First-principles data

crystal, symmetry, case, theory, result
Sb4S3SeTe2, -, "sheet, +2.4% uniaxial strain in its plane, at right angles to a shortest lattice vector, other dimensions held", DFT (PBEsol), mean nearest-neighbour distance 2.762 Å; out-of-plane distance between the outermost atoms 6.875 Å; shortest S–neighbor distance in the first coordination shell 2.607 Å; distance from sulfur to the furthest atom in its first coordination sphere 3.039 Å
GeSi3Ti3Zr, No. 6, "(001)-plane biaxial strain: +2.4%, cell clamped out of plane", DFT (r2SCAN), mean nearest-neighbour distance 2.578 Å; shortest Zr–neighbor distance in the first coordination shell 2.689 Å; distance from zirconium to the furthest atom in its first coordination sphere 2.974 Å